When AsO10PTa2 in C2 is calculated with TPSS (remark: doubtful: it includes the strain energy of another functional's geometry), the energy of mixing from TaPO5 and TaAsO5 in the C2/c structure is 4.897 meV/atom.